formula, symmetry, system, functional, remark, result
clean (0001)-oriented α-Al2O3 surface, -, "C atom (bonded to H and 2 C; C-C 1.39 to 1.40 Å) of intact adsorbed ZrCp(NMe2)3, areal coverage of 0.73 per square nanometer", PBEsol ΔSCF on r2SCAN+rVV10 geometries, "not checked against measurements; partly dissociated, with a bond stretched by over 18%; at best metastable, as a reacted form is lower", "core-level C 1s binding-energy shift (relative to C bonded to H, 2 C and Zr in gaseous ZrCp(NMe2)3) -0.64 eV"
"SiO2(101) (α-cristobalite, single SiOH: 4.9 nm⁻²)", -, "C atom (in C4H11O2Si; bonded to 2 H and 2 C) of the adsorbed product of the step O-Si(nPr)(OMe)2* + H2O → O-Si(nPr)(OH)(OMe)* + MeOH (earlier: Si(nPr)(OMe)3 binds at O-H and loses OMe as MeOH), areal coverage of 0.61 per square nanometer", HSE06 ΔSCF on r2SCAN+rVV10 geometries, not checked against measurements; the product may have lower forms, core-level C 1s binding-energy shift (relative to C bonded to 2 H and 2 C in gaseous Si(nPr)(OMe)3) -0.18 eV
SiO2 on (1-100) 4H-SiC, -, C atom (bonded to 3 Si at 1.79 Å; 0.0 Å from the defect's centre; 1.2 Å into the 4H-SiC from the interface) at a C dangling bond (backed by three Si) (charge -1; 1.2 Å into the 4H-SiC from the interface) in a stack, HSE06 ΔSCF, atoms' shifts narrowly missed their lab check; one small model of the interface, C 1s XPS chemical shift from the mean binding energy in the defect-free 4H-SiC interior -2.17 eV
"O-covered Ir(111) (0.25 ML, fcc sites, 2×2)", -, "C atom (bonded to 3 H and C; one of 2 alike) of intact adsorbed iPrOH, areal coverage of 0.98 per square nanometer", r2SCAN ΔSCF on r2SCAN+rVV10 geometries, not checked against measurements; the hole is probably overscreened in this small cell, "core-level C 1s binding-energy shift (relative to C bonded to 3 H and C in gaseous iPrOH, after adding the adsorbate-free surface's work function) -0.24 eV; final-state (screening) part of the C 1s shift (relative to C bonded to 3 H and C in gaseous iPrOH, after adding the adsorbate-free surface's work function) -1.43 eV"
bare Ru(0001), -, "C atom (in CO; bonded to O, and to Ru of the surface) of reacted CoCp(CO)2 (split into C6H5CoO (on Ru) and CO (on Ru)), coverage 0.99 per nm²", r2SCAN ΔSCF on r2SCAN+rVV10 geometries, not checked against measurements; other products may be lower, "ΔBE(C 1s) vs. C bonded to O and Co in CpCo(CO)2(g), adsorbate-free work function added -2.15 eV; initial-state part of the C 1s shift (relative to C bonded to O and Co in gaseous CoCp(CO)2, after adding the adsorbate-free surface's work function) 0.69 eV; final-state (screening) part of the C 1s shift (relative to C bonded to O and Co in gaseous CoCp(CO)2, after adding the adsorbate-free surface's work function) -2.84 eV"
bare amorphous InGaZnO4 substrate, -, "C atom (bonded to 2 H and C, and to Ga of the surface) of intact adsorbed C2H4, areal coverage of 0.86 per square nanometer", PBEsol ΔSCF on r2SCAN+rVV10 geometries, "not checked against measurements; one small patch, and a learned potential made the glass; a bond of the surface opens", "BE(C 1s) − BE(C 1s, C bonded to 2 H and C in C2H4 gas) -1.34 eV"
adsorbate-free W (110) facet, -, "C atom (in C8H24N4Ta; bonded to 3 H and N, and to W of the surface) of reacted Ta(NMe2)5 (split into C8H24N4Ta (on W) and C2H6N (on W)), areal coverage of 0.88 per square nanometer", PBEsol ΔSCF on r2SCAN+rVV10 geometries, not checked against measurements; other products may be lower, "C 1s binding energy shift relative to C bonded to 3 H and N in gas-phase Ta(NMe2)5, with the work function of the adsorbate-free surface added -0.33 eV"
amorphous HfO2 with 6.7 OH groups/nm², -, "C atom (bonded to H and 2 N; C-N 1.33 to 1.34 Å) of intact adsorbed 1,2,4-triazole, areal coverage of 0.84 per square nanometer", HSE06 ΔSCF on r2SCAN+rVV10 geometries, "not checked against measurements; one small patch, and a learned potential made the glass; less sure, as electrons probably drifted into a level that the hole pulls down", "core-level C 1s binding-energy shift (relative to C bonded to H and 2 N in gaseous triazole, 1.32 and 1.34 Å from its heavy neighbours) -0.92 eV"
(0001)-oriented β-Si3N4 with surface concentrations of 6.0 × 10¹⁴ NH2/cm² and 6.0 × 10¹⁴ NH/cm², -, "C atom (in C2H4O; bonded to 3 H and C) of reacted MeCHO (turned into C2H6NO (with NH2 from the slab, on Si)), areal coverage of 0.67 per square nanometer", PBEsol ΔSCF on r2SCAN+rVV10 geometries, not checked against measurements; other products may be lower, core-level C 1s binding-energy shift (relative to C bonded to 3 H and C in gaseous MeCHO) -2.42 eV
adsorbate-free Rh (111) facet, -, "C atom (bonded to H and 2 C, and to Rh of the surface; one of 3 alike) of intact adsorbed pyridine, areal coverage of 1.01 per square nanometer", RPBE ΔSCF on r2SCAN+rVV10 geometries, not checked against measurements, "core-level C 1s binding-energy shift (relative to C bonded to H and 2 C in gaseous pyridine, 1.39 and 1.39 Å from its heavy neighbours, after adding the adsorbate-free surface's work function) -1.47 eV"
adsorbate-free Mo (110) facet, -, "C atom (in C2H5; bonded to 3 H and C, and to Mo of the surface; one of 2 alike) of the adsorbed product of the step ZnEt* → Zn* + Et* (earlier: ZnEt2 dissociates at its bond to Et), areal coverage of 0.89 per square nanometer", PBEsol ΔSCF on r2SCAN+rVV10 geometries, not checked against measurements; the product may have lower forms, "C 1s binding energy shift relative to C bonded to 3 H and C in gas-phase diethylzinc, after adding the work function of the adsorbate-free surface -0.56 eV"
clean NiAl(110) surface, -, "C atom (bonded to 3 H, and to Al and 2 Ni of the surface) of intact adsorbed CH3, areal coverage of 1.08 per square nanometer", RPBE ΔSCF on r2SCAN+rVV10 geometries, not checked against measurements, "C 1s chemical shift from carbon bonded to 4 H in the free CH4 molecule, vacuum-referenced by adding the adsorbate-free surface's work function -2.12 eV"
diamond cubic Si, No. 227, "Cl_i–C_Si pair, charge +1, atom: C with 4 Si at 1.93 to 2.03 Å, part of the defect", HSE06 ΔSCF on r2SCAN geometries, such values missed their lab check; one k-point can split like atoms by about 0.3 eV, C 1s binding energy minus that of carbon substituting for silicon in charge state 0 0.28 eV
4H-SiC, -, "H_i–C_i pair, 4H polytype, charge +1, on the C site with 4 Si at 1.88 to 1.90 Å, atom: C with 1 H at 1.09 Å, 1 C at 1.34 Å and 2 Si at 1.86 Å, part of the defect", HSE06 ΔSCF on r2SCAN geometries, such values missed their lab check; it made C-H's shift too negative, C 1s BE shift referenced to the mean over C sites in the pristine host 1.35 eV
clean MgO(100) surface, -, "C atom (bonded to 3 H and Al; one of 2 alike) of intact adsorbed AlMe2Cl, areal coverage of 0.71 per square nanometer", HSE06 ΔSCF on r2SCAN+rVV10 geometries, not checked against measurements, ΔBE(C 1s) vs. C bonded to 3 H and Al in AlMe2Cl(g) -2.08 eV
pristine CoSi2(111) terminated by a complete Si–Co–Si triple layer, -, "C atom (bonded to 3 H and N; one of 4 alike) of intact adsorbed Zr(NEtMe)4, areal coverage of 0.91 per square nanometer", RPBE ΔSCF on r2SCAN+rVV10 geometries, not checked against measurements, "core-level C 1s binding-energy shift (relative to C bonded to 3 H and N in gaseous Zr(NEtMe)4, after adding the adsorbate-free surface's work function) -0.36 eV"